Ga4NP2As [#25] | r2SCAN meta-GGA | density: 4.887 g/cm3 | average nearest-neighbor distance: 2.250 angstrom | lattice constant a: 3.741 angstrom | lattice parameter b: 3.741 angstrom | unit-cell parameter c: 10.44 angstrom | Ga-site bond distance averaged over the first neighbor shell: 2.263 angstrom
LaCuSe2 [#12] | r2SCAN meta-GGA | density: 5.764 g/cm3 | average nearest-neighbor distance: 2.603 angstrom | lattice constant a: 14.85 angstrom | lattice parameter b: 4.237 angstrom | unit-cell parameter c: 7.670 angstrom | interaxial angle β in the conventional cell: 120.6 °; vs measured: LaCuSe2 (monoclinic, P21/c): density 6.65 g/cm³ (X-ray)
Zr3ZnPtNiAl3 [#174] | r2SCAN meta-GGA | density: 7.325 g/cm3 | average nearest-neighbor distance: 2.609 angstrom | lattice constant a: 6.667 angstrom | unit-cell parameter c: 3.969 angstrom | average nearest-neighbor distance at the 9-coordinate Zn site: 2.762 angstrom
InHHfF6 [#1] | DFT (PBEsol) | density: 4.115 g/cm3 | average nearest-neighbor distance: 1.739 angstrom | lattice constant a: 5.243 angstrom | lattice parameter b: 5.710 angstrom | unit-cell parameter c: 6.006 angstrom | average nearest-neighbor distance at the 7-coordinate In site: 2.926 angstrom